First-principles data

Formula & System & Theory & Remark & Result \\
\hline
amorphous In-Ga-Zn oxide (In:Ga:Zn = 2:2:1) & O atom (bonded to 2 Ga and 1 Zn; 3.20 Å from the defect) at interstitial H (charge +1; as a hydroxyl; nearest metals Ga at 2.3 Å, Ga at 2.5 Å, Zn at 2.6 Å, In at 2.7 Å and Zn at 3.2 Å) & r²SCAN & not checked against measurements; a learned potential made the glass; without the cell's charged background, about 0.2 eV higher per unit of positive charge; with the core hole its sign may differ & initial-state O 1s binding-energy shift (relative to its element's mean in the defect-free film) -0.33 eV; initial-state O 1s binding-energy shift (relative to the same atom without the defect) 0.21 eV \\
the gas-phase protolysis Pt(acac)2 + HCOOH → Pt(HCOO)(acac) + Hacac & Hacac: acetylacetone (enol), acac: acetylacetonate & transition-state theory with Eckart tunneling on PBE0-D3(BJ)//ωB97X-D3(BJ) & the same calculation in ωB97M-V missed its lab check on rates; part of the path wasn't followed, so the barrier may be higher & log10 of the rate constant in cm³ molecule⁻¹ s⁻¹ (100 °C, high-pressure limit) -21.1; log10 of the rate constant in cm³ molecule⁻¹ s⁻¹ (200 °C, high-pressure limit) -19.7; log10 of the rate constant in cm³ molecule⁻¹ s⁻¹ (300 °C, high-pressure limit) -18.7; log10 of the rate constant in cm³ molecule⁻¹ s⁻¹ (400 °C, high-pressure limit) -18.0 \\
the reaction Mo(CO)* → Mo* + CO* on Si-terminated Mo3Si(110) & - & harmonic transition-state theory on r²SCAN+rVV10//rev-vdW-DF2 & the same calculation in rev-vdW-DF2 missed its lab check on barriers; an earlier saddle may be higher & log10 of the forward rate constant in s⁻¹ (200 °C) 8.3; log10 of the forward rate constant in s⁻¹ (300 °C) 8.9; log10 of the forward rate constant in s⁻¹ (400 °C) 9.4; log10 of the backward rate constant in s⁻¹ (300 °C, per site at unit coverages) 10.4 \\
TS3 for Si–N cleavage in Si(OH)₃-NH₂ (Si3N4 cluster model) by OH⁻ in water & 3 further explicit waters, etchant at 1 mol/L, associative path; at this point: H transfer & ωB97M-V/SMD//B3LYP-D4 & - & Si-N Wiberg bond order (bond to the leaving group) 0.36; intrinsic atomic orbital charge on the central Si 1.83 e; intrinsic atomic orbital charge on the leaving N -0.76 e \\